Within r²SCAN+rVV10, B2H6 on an amorphous SiO2 surface with an Si-CH3 density of 4.1 nm⁻² (coverage 0.69 per nm², intact) (remark: one small patch, and a learned potential made the glass) is found to have a shortest adsorbate-surface H(ads)···O(surf) contact (non-bonded) of 2.73 Å and a maximum adsorption-induced B–H bond length change of 0.007 Å.